Calculated properties

compound & case & functional & remark & result \\
\hline
O vacancy with added 2 H near the interface of amorphous SiO$_2$ on amorphous InGaZnO$_4$ (model 2) & 5.7 Å into the amorphous SiO2 from interface 1 & TASK & one site in one model; a metastable level in HSE06; the passivant doesn't stay bonded at the defect; includes a wider rearrangement of the stack; its depth differs with its charge; the same calculation in HSE06 missed its lab check & (+4/+2) charge transition level above the a-InGaZnO$_4$ VBM 1.38 eV \\
interstitial-type O defect near the boundary of non-crystalline Al$_2$O$_3$ on non-crystalline InGaZnO$_4$ & 2.3 Å into the amorphous InGaZnO4 from interface 1, bonded to 2 O at charge +2, bonded to 2 Ga + 1 Zn at charge -2 & HSE06 & one site in one model; a metastable level; includes a wider rearrangement of the stack; this method missed its lab check & (+2/+1) charge transition level above the a-InGaZnO$_4$ VBM 1.05 eV; E$_C$ − E$_t$ (+2/+1, a-InGaZnO$_4$) 1.57 eV; (+2/+1) charge transition level above the a-Al$_2$O$_3$ VBM 0.64 eV; E$_C$ − E$_t$ (+2/+1, a-Al$_2$O$_3$) 4.80 eV \\